Crystal, Case, Method, Remark, Result
"Cl-doped SnO₂ (P42/mnm, 1.56% of O sites substituted, 8.6×10²⁰ cm⁻³)", "ordered uncharged dopants of point symmetry mm2, r2SCAN-optimized lattice of the undoped material, spin-orbit effects ignored", r2SCAN, "the same calculation in HSE06 missed its lab check; another form is close in energy, and other methods may prefer it", ε_F − ε_v 2.890 eV; absorption-edge blueshift 1.267 eV; electron optical effective mass 0.382 m_e; unscreened plasma frequency 1.76 eV
"SiGe:Bi (F-43m, N_Bi = 7.3×10²⁰ cm⁻³, 3.12% of Ge sites)", "chemically ordered alloy, periodic neutral impurities, r2SCAN lattice of the undoped host, spin-orbit coupling neglected", HSE06 on r²SCAN geometries, this method missed its lab check, ε_F − ε_v 1.240 eV; electron optical effective mass 0.346 m_e; unscreened plasma frequency 1.71 eV
ZnO (P63mc) with Lu on 2.78% of the Zn sites (1.2×10²¹ cm⁻³), "periodic array of neutral dopants, at the undoped r2SCAN lattice, no spin-orbit coupling", LAK on r²SCAN geometries, the same calculation in HSE06 missed its lab check, ε_F − ε_v 2.660 eV; absorption-edge blueshift 1.334 eV; electron optical effective mass 0.470 m_e; unscreened plasma frequency 1.86 eV
cubic In₂O₃ (space group Ia-3) in which W replaces 3.12% of the In atoms (9.5×10²⁰ cm⁻³), "neutral dopant in a periodic supercell, site coordinated by 6 O, undoped r2SCAN lattice parameters, site symmetry 2, without SOC", r2SCAN, "the same calculation in HSE06 missed its lab check; another form is close in energy, and other methods may prefer it", ε_F − ε_v 2.891 eV; absorption-edge blueshift 1.250 eV; electron optical effective mass 0.418 m_e; unscreened plasma frequency 1.78 eV
β-Ga2O3 (C2/m) with Si on 1.67% of the Ga sites (6.3×10²⁰ cm⁻³), "periodic array of neutral dopants, site beside 4 O, at the undoped r2SCAN lattice, no spin-orbit coupling", LAK on r²SCAN geometries, the same calculation in HSE06 missed its lab check, ε_F − ε_v 4.053 eV; absorption-edge blueshift 0.817 eV; electron optical effective mass 0.395 m_e; unscreened plasma frequency 1.49 eV
Ge (Fd-3m) with P on 3.12% of the Ge sites (1.4×10²¹ cm⁻³), "periodic array of neutral dopants, at the undoped r2SCAN lattice, no spin-orbit coupling, conduction band edge taken at L", r2SCAN, the same calculation in HSE06 missed its lab check; the Fermi level is uncertain; the sampled k-points may miss some valleys, ε_F − ε_v 0.941 eV; absorption-edge blueshift 0.603 eV
"InP:Te (F-43m, N_Te = 3.1×10²⁰ cm⁻³, 1.56% of P sites)", "ordered neutral dopants, r2SCAN+rVV10 lattice parameters of the pristine host, spin-orbit coupling neglected", LAK on r²SCAN geometries, the same calculation in HSE06 missed its lab check; the sampled k-points may miss some valleys, ε_F − ε_v 2.323 eV; absorption-edge blueshift 0.805 eV; electron optical effective mass 0.280 m_e; unscreened plasma frequency 1.23 eV
P42/mnm phase of SnO₂ containing 1.7×10²¹ tungsten atoms per cm³ in place of 6.25% of its tin atoms, "periodic dopants in charge state q = 0, undoped lattice parameters from r2SCAN, w/o SOC", HSE06 on r²SCAN geometries, "this method missed its lab check; dopant states pin the Fermi level, so the carrier count is an estimate", ε_F − ε_v 3.615 eV; absorption-edge blueshift 0.874 eV
"InP:Sn (F-43m, N_Sn = 6.1×10²⁰ cm⁻³, 3.12% of In sites)", "ordered neutral dopants, r2SCAN+rVV10 lattice parameters of the pristine host, spin-orbit coupling neglected", r2SCAN, the same calculation in HSE06 missed its lab check; the Fermi level is uncertain; the sampled k-points may miss some valleys, ε_F − ε_v 1.947 eV; absorption-edge blueshift 0.946 eV
InGaZnO₄:Ge (R3m) at a doping concentration of 7.7×10²⁰ cm⁻³ (6.25% of Zn replaced), "crystalline, Ga and Zn in distinct layers, ordered neutral dopants, lattice constants fixed at pristine r2SCAN values, SOC neglected", r2SCAN, the same calculation in HSE06 missed its lab check, ε_F − ε_v 3.131 eV; absorption-edge blueshift 1.409 eV; electron optical effective mass 0.496 m_e; unscreened plasma frequency 2.06 eV
Si3Ge (P-4m2) with Sb on 2.08% of the Si sites (7.5×10²⁰ cm⁻³), "ordered alloy, periodic array of neutral dopants, site beside 2 Si and 2 Ge, at the undoped r2SCAN lattice, site symmetry mm2, no spin-orbit coupling", TASK on r²SCAN geometries, "the same calculation in HSE06 missed its lab check; another form is close in energy, and other methods may prefer it; the sampled k-points may miss some valleys", ε_F − ε_v 1.181 eV; electron optical effective mass 0.435 m_e; unscreened plasma frequency 1.55 eV
GaN (P63mc) with Si on 2.08% of the Ga sites (9.2×10²⁰ cm⁻³), "periodic array of neutral dopants, at the undoped r2SCAN lattice, no spin-orbit coupling", r2SCAN, the same calculation in HSE06 missed its lab check, ε_F − ε_v 3.484 eV; absorption-edge blueshift 1.315 eV; electron optical effective mass 0.423 m_e; unscreened plasma frequency 1.73 eV